With transition-state theory on HSE06-D3(BJ)//r2SCAN+rVV10 with a CCSD(T) cluster correction, we obtain for the etch step (*O)3Si(OH) + H2O(g) → (*O)2Si(OH)2 + *OH (H2O breaking the Si-O back bond) on α-cristobalite SiO2(101) with 4.9 × 10¹⁴ NH2 cm⁻² (1.63 nm² cell) (remark: r2SCAN+rVV10 missed its lab check on barriers; a higher saddle may lie on the way; the surface is metastable, as it has a lower form) a log10 of the elementary-step rate per free surface site in s⁻¹ from the gas at p = 1 Torr and T = 25 °C of -22.0, a log10 of the elementary-step rate per free surface site in s⁻¹ from the gas at p = 1 Torr and T = 250 °C of -11.8, a log10 of the elementary-step rate per free surface site in s⁻¹ from the gas at p = 1 Torr and T = 600 °C of -6.2, a log base 10 of the per-second reaction rate constant of the adsorbed species at 25 °C of -18.5, a log base 10 of the per-second reaction rate constant of the adsorbed species at 250 °C of -5.1 and a log base 10 of the per-second reaction rate constant of the adsorbed species at 600 °C of 2.1. Calculations on the etch step (*Si)2(*SiH)Si(OCH3) + HCl(g) → (*Si)2SiCl(OCH3) + *SiH2 (HCl breaking the Si-Si dimer bond) on hydrogen-passivated Si(100)-2×1 surface with one hydrogen atom on each dimer atom (1.18 nm² cell) with transition-state theory on r2SCAN+rVV10 (remark: this method missed its lab check on barriers) yield a log10 of the elementary-step rate per free surface site in s⁻¹ from the gas at p = 1 Torr and T = 25 °C of -12.4, a log10 of the elementary-step rate per free surface site in s⁻¹ from the gas at p = 1 Torr and T = 250 °C of -5.8, a log10 of the elementary-step rate per free surface site in s⁻¹ from the gas at p = 1 Torr and T = 600 °C of -2.1, a log base 10 of the per-second reaction rate constant of the adsorbed species at 25 °C of -8.4, a log base 10 of the per-second reaction rate constant of the adsorbed species at 250 °C of 0.6 and a log base 10 of the per-second reaction rate constant of the adsorbed species at 600 °C of 5.5. With transition-state theory on r2SCAN+rVV10, we obtain for the reaction Ge2H6(g) → Ge2H5* + H* (dissociative adsorption) at the two atoms of one dimer (bare Ge and bare Ge) on Ge(001)-(2×1) with all other surface sites capped by Cl (2.56 nm² cell) (remark: this method missed its lab check on barriers) a common logarithm of the barrier-crossing frequency per free site, in s⁻¹, from the gas at 1 Torr and 300 °C of 3.6, a common logarithm of the barrier-crossing frequency per free site, in s⁻¹, from the gas at 1 Torr and 400 °C of 3.3, a common logarithm of the barrier-crossing frequency per free site, in s⁻¹, from the gas at 1 Torr and 500 °C of 3.1, a log10[k(300 °C)/s⁻¹], starting from the adsorbed state of 7.6, a log10[k(400 °C)/s⁻¹], starting from the adsorbed state of 8.3 and a log10[k(500 °C)/s⁻¹], starting from the adsorbed state of 8.9. Calculations on the reaction O-H* + ZnEt2 → O-ZnEt* + C2H6 (first ligand exchange) on GaAs(110), with one OH on each top Ga and one H on each top As (1.35 nm² cell) with transition-state theory on r2SCAN+rVV10 (remark: this method missed its lab check on barriers) yield a common logarithm of the barrier-crossing frequency per free site, in s⁻¹, from the gas at 1 Torr and 100 °C of 2.0, a common logarithm of the barrier-crossing frequency per free site, in s⁻¹, from the gas at 1 Torr and 200 °C of 1.4, a common logarithm of the barrier-crossing frequency per free site, in s⁻¹, from the gas at 1 Torr and 300 °C of 1.0, a common logarithm of the barrier-crossing frequency per free site, in s⁻¹, from the gas at 1 Torr and 400 °C of 0.8, a log10[k(100 °C)/s⁻¹], starting from the adsorbed state of 3.9 and a log10[k(200 °C)/s⁻¹], starting from the adsorbed state of 5.7. With transition-state theory on RPBE//r2SCAN+rVV10, we obtain for the reaction CCl4(g) → CCl3* + Cl* (dissociative adsorption; CCl3 goes to the P atom and Cl to the In atom) at the two atoms of one dimer (bare In and bare P) on pristine mixed-dimer-terminated InP(001)-2×4 (2.77 nm² cell) (remark: r2SCAN+rVV10 missed its lab check on barriers) a common logarithm of the barrier-crossing frequency per free site, in s⁻¹, from the gas at 1 Torr and 400 °C of -0.5, a common logarithm of the barrier-crossing frequency per free site, in s⁻¹, from the gas at 1 Torr and 550 °C of 0.1 and a common logarithm of the barrier-crossing frequency per free site, in s⁻¹, from the gas at 1 Torr and 700 °C of 0.6. With transition-state theory on HSE06-D3(BJ)//r2SCAN+rVV10, we obtain for the etch step (*N)2(*NH)Si(NH2) + HF(g) → (*N)(*NH)SiF(NH2) + *NH (HF breaking the Si-N back bond (to *N), with a neighbouring group of the surface as the proton's relay) on a-Si3N4 with 4.3 NH2/nm² and 4.3 NH/nm² (at the Si that starts bonded to N at 1.71, N at 1.71, N at 1.81 and N at 1.85 Å, whose 1.85 Å bond breaks, 1.16 nm² cell) (remark: r2SCAN+rVV10 missed its lab check on barriers; a higher saddle may lie on the way; its edge-sharing tetrahedra may be unusually reactive; one patch of a glass that a learned potential made; one site of one small amorphous model; the saddle covers only a later part of the step; the surface is metastable, as it has a lower form) a log10 of the elementary-step rate per free surface site in s⁻¹ from the gas at p = 1 Torr and T = 250 °C of -0.7, a log10 of the elementary-step rate per free surface site in s⁻¹ from the gas at p = 1 Torr and T = 600 °C of 0.2, a log₁₀ k, k in s⁻¹, for crossing the barrier from an intermediate at 25 °C of -2.3, a log₁₀ k, k in s⁻¹, for crossing the barrier from an intermediate at 250 °C of 4.2 and a log₁₀ k, k in s⁻¹, for crossing the barrier from an intermediate at 600 °C of 7.8. With transition-state theory on HSE06-D3(BJ)//r2SCAN+rVV10, we obtain for the etch step F2(g) → F (on a further Si and a further Ge) + F (on the site's own Ge), with the surface's Si-Ge parted (the first reaction of F2 near the Ge-Ge back bond of (*Ge)GeF3; once the site has reacted with 2 F2) on Si0.5Ge0.5(100)(2×1) with one F per dimer atom (1.22 nm² cell) (remark: r2SCAN+rVV10 missed its lab check on barriers; a lower path may exist; another bond may react more easily; one random arrangement of the alloy; the saddle may be that of another motion) a log10 of the gas-surface reaction rate per open site in s⁻¹ at 1 Torr and 25 °C, gas phase as the initial state of 2.1, a log10 of the gas-surface reaction rate per open site in s⁻¹ at 1 Torr and 250 °C, gas phase as the initial state of 2.7 and a log10 of the gas-surface reaction rate per open site in s⁻¹ at 1 Torr and 600 °C, gas phase as the initial state of 3.1. With transition-state theory on r2SCAN+rVV10, we obtain for the etch step CF4(g) → CF2 (on 1 Al) + 2 F (each on 1 Al) (CF4 breaking its C-F bond) on bare Al(111) (1.10 nm² cell) (remark: not checked against measurements) a log10 of the gas-surface reaction rate per open site in s⁻¹ at 1 Torr and 25 °C, gas phase as the initial state of -15.1, a log10 of the gas-surface reaction rate per open site in s⁻¹ at 1 Torr and 250 °C, gas phase as the initial state of -7.0, a log10 of the gas-surface reaction rate per open site in s⁻¹ at 1 Torr and 600 °C, gas phase as the initial state of -2.4, a log10 of the kinetic constant in s⁻¹ for the adsorbed molecule passing over the barrier at 25 °C of -7.4 and a log10 of the kinetic constant in s⁻¹ for the adsorbed molecule passing over the barrier at 250 °C of 1.4. With transition-state theory on RPBE//r2SCAN+rVV10, we obtain for the ligand transfer F* + Ga(CH3)3 → CH3* + GaF(CH3)2, which hands CH3 to a top Hf atom (originally bonded to 5 F and 1 O) on amorphous HfO2 with 6.7 F per nm² (1.19 nm² cell) (remark: r2SCAN+rVV10 missed its lab check on barriers; a higher saddle may lie on the way; a lower path may exist; one patch of a glass that a learned potential made; the barrier may be largely the molecule's release from another site; the saddle may be that of another motion; the surface is metastable, as it has a lower form) a log10 of the gas-surface reaction rate per open site in s⁻¹ at 1 Torr and 150 °C, gas phase as the initial state of -15.3, a log10 of the gas-surface reaction rate per open site in s⁻¹ at 1 Torr and 250 °C, gas phase as the initial state of -12.3 and a log10 of the gas-surface reaction rate per open site in s⁻¹ at 1 Torr and 350 °C, gas phase as the initial state of -10.3. Calculations on the reaction NH3(g) + CH3* → NH2* + CH4(g) (exchange with a surface group; the molecule's H atom bonds to the surface group's C atom, and the rest of the molecule stays on the surface) at a surface Ga atom on otherwise hydrogen-covered (0001) face of GaN subjected to +3.0% strain parallel to the surface (H on three top atoms in four, a neighbouring Ga bears H, 1.11 nm² cell) with transition-state theory on HSE06-D3(BJ)//r2SCAN+rVV10 (remark: not checked against measurements) yield a common logarithm of the barrier-crossing frequency per free site, in s⁻¹, from the gas at 1 Torr and 700 °C of 3.8, a common logarithm of the barrier-crossing frequency per free site, in s⁻¹, from the gas at 1 Torr and 900 °C of 3.6, a common logarithm of the barrier-crossing frequency per free site, in s⁻¹, from the gas at 1 Torr and 1100 °C of 3.4, a log10[k(700 °C)/s⁻¹], starting from the adsorbed state of 5.5, a log10[k(900 °C)/s⁻¹], starting from the adsorbed state of 6.8 and a log10[k(1100 °C)/s⁻¹], starting from the adsorbed state of 7.7. Calculations on the etch step (*C)2(*CH)CH + H(g) → (*C)2CH2 + *CH• (H• breaking the C-C dimer bond) on H-saturated diamond(100)-(2×1) dimer rows, one H per dimer atom (1.01 nm² cell) with transition-state theory on ωB97M-V//r2SCAN+rVV10 with a CCSD(T) cluster correction (remark: this method missed its lab check on barriers; semilocal DFT tends to lower or remove radicals' barriers) yield a log10 of the gas-surface reaction rate per open site in s⁻¹ at 1 Torr and 25 °C, gas phase as the initial state of -23.7, a log10 of the gas-surface reaction rate per open site in s⁻¹ at 1 Torr and 250 °C, gas phase as the initial state of -11.2 and a log10 of the gas-surface reaction rate per open site in s⁻¹ at 1 Torr and 600 °C, gas phase as the initial state of -4.5.